## monoclinic Cd(OH)2·2H2O (C2/m)
r2SCAN+rVV10 results
net magnetic moment μ: 0.00 μB/atom

## tetragonal Li2CsCl3 (I4/mmm)
r2SCAN+rVV10 results
net magnetic moment μ: 0.00 μB/atom

## tetragonal GaRhBa (P4/nmm)
PBE results
net magnetic moment μ: 0.00 μB/atom

## orthorhombic TiHg2O4 (Fddd)
r2SCAN+rVV10 results
net magnetic moment μ: 0.00 μB/atom

## tetragonal La3Ge2N6 (I4/mmm)
r2SCAN results
net magnetic moment μ: 0.00 μB/atom

## tetragonal CuTlNa2O2 (I4/mmm)
r2SCAN+rVV10 results
net magnetic moment μ: 0.00 μB/atom

## CaYPd2 (Fm-3m)
PBE results
net magnetic moment μ: 0.00 μB/atom

## breithauptite (NiSb)
r2SCAN+rVV10 results
net magnetic moment μ: 0.00 μB/atom

## CrB-type ZrAl (Cmcm)
r2SCAN results
net magnetic moment μ: 0.00 μB/atom

## trigonal Au2BaTe2 (P-3m1)
r2SCAN+rVV10 results
net magnetic moment μ: 0.00 μB/atom

## pyrochlore Nb2Hg2O7
r2SCAN results
net magnetic moment μ: 0.00 μB/atom

## tetragonal InBe2Cu5 (P4/mmm)
r2SCAN results
net magnetic moment μ: 0.00 μB/atom

## tetragonal Zn2MgCa2 (P4/mbm)
r2SCAN results
net magnetic moment μ: 0.00 μB/atom

## monoclinic InBiBa2O6 (C2/m)
r2SCAN results
net magnetic moment μ: 0.00 μB/atom

## ScAlO3 perovskite (Pnma)
PBE0 results
net magnetic moment μ: 0.00 μB/atom

## defect chalcopyrite Al2CdS4 (I-4)
HSE06+D3 results
net magnetic moment μ: 0.00 μB/atom